Ni$_2$GaBi in #26, uniaxially strained by +1.2% along [001] | PET-MAD-S 1.6 (machine-learned potential) | volume: 16.4 Å^3/atom
AlB2-type VB2 in P6/mmm | DFT (LDA) | average DOS within approximately ±0.2 eV of the Fermi level: 0.416 states/eV per atom | average Fermi velocity: 4.837 10⁵ m/s
Ta$_3$Ru$_2$Al$_3$ in #25 | DFT (PBEsol) (remark: doubtful: it includes the strain energy of another functional's geometry) | E$_f$: -0.31 eV/atom
Hf$_3$NbO$_8$ in #221, (001) in-plane biaxial strain of -3% | DFT (r2SCAN) | volume: 10.1 Å^3/atom